Calculated properties

[rev-vdW-DF2] SiHCH3_ads on copper (111) (remark: this method missed its lab check): ΔE_form with CH4, SiH4 and H2 gases as the energy reference = -0.10 eV
[r2SCAN+rVV10//rev-vdW-DF2] cyclo[CH2CH2CH2CHCHCH] adsorbed on Rh(111) (remark: the same calculation in rev-vdW-DF2 missed its lab check; the slab's lower magnetic state isn't used): formation energy w.r.t. CH4(g) + H2(g) = 4.24 eV
[hybrid DFT (HSE06)] N-doped amorphous In-Zn-O (one N_O, In:Zn = 5:1), where the host O had bonds of 2.07 Å to Zn and 2.16, 2.19 and 2.33 Å to In, Fermi level at the bottom of the conduction band, with respect to 1/2 N2 and 1/2 O2 (remark: a learned potential made the glass; not checked against measurements, and a related check on crystals missed; a single hole may be bound too weakly; one site in one model): formation energy at charge 0 = 4.95 eV
[optB88-vdW//rev-vdW-DF2] Ti(NH3)I* on N/Ti-terminated TiN(100) (remark: the same calculation in rev-vdW-DF2 missed its lab check): formation energy relative to Ti(s), HI(g), NH3(g) and H2(g) = -2.05 eV
[RPBE] Mo (Im-3m), Mo vacancy, in a larger cell of 250 sites (remark: the same calculation in r2SCAN missed its lab check on diffusion in compounds, but not in pure metals): formation energy = 2.76 eV
[DD-PBE0] Cl-doped amorphous In-Ga-O (one Cl_O, In:Ga = 2:1), O site with Ga–O = 1.85 Å and In–O = 2.07, 2.11 Å before defect formation, EF = E_CBM, chemical potentials from ½Cl2 and ½O2 (remark: a learned potential made the glass; not checked against measurements; one site in one model; may include the glass's own relaxation): formation energy at charge +1 = 2.18 eV, formation energy at charge -1 = 4.65 eV
[r2SCAN+rVV10//rev-vdW-DF2] CCHCHC on Al-terminated θ-CuAl2(001) (remark: the same calculation in rev-vdW-DF2 missed its lab check): formation energy w.r.t. CH4(g) + H2(g) = 6.07 eV
[HSE06 (relaxed in HSE06)] O at an interstitial site in amorphous Ga-Zn oxide (Ga:Zn = 1:2 at. ratio), site with a peroxide configuration at q = 0, one O bonded to two Zn (1.92, 2.08 Å), the other to Ga (1.88 Å) and Zn (2.03 Å), EF at the CBM, referenced to ½O2 (remark: a learned potential made the glass; not checked against measurements, and a related check on crystals missed; one site in one model): formation energy at charge 0 = 0.93 eV, formation energy at charge -1 = -0.28 eV
[DFT (r2SCAN)] interstitial F in amorphous In-Ga-Zn oxide (In:Ga:Zn = 1:3:2), at a site where it rests at charge -1 as a fluoride ion, with F bonded to Ga at 1.91 Å, Zn at 2.16 Å, Fermi level at the conduction band minimum, against ½F2 (remark: a learned potential made the glass; not checked against measurements; one site in one model): formation energy at charge -1 = -3.64 eV
[optB88-vdW//rev-vdW-DF2] CH3NHCH2_ads on iridium (111) (remark: the same calculation in rev-vdW-DF2 missed its lab check): ΔE_form with CH4, NH3 and H2 gases as the energy reference = 0.57 eV
[HISS] self-trapped-hole peroxide state (q = +2) in a-In-Ga-Zn-O with In:Ga:Zn = 3:2:1, on atoms within a few Å of an O site at the top of the valence band, originally bonded to Zn at 1.90 Å, Ga at 1.90 Å, Zn at 1.97 Å, In at 2.18 Å, Fermi level at the conduction band minimum, against the perfect film (remark: a learned potential made the glass; not checked against measurements, and a related check on crystals missed; one site in one model): formation energy at charge +2 = 3.97 eV
[optB88-vdW//rev-vdW-DF2] CH3C(CH2)(O)C(CH2)CH2_ads on ruthenium (10-11) (remark: the same calculation in rev-vdW-DF2 missed its lab check): ΔE_form with CH4, H2O and H2 gases as the energy reference = 3.76 eV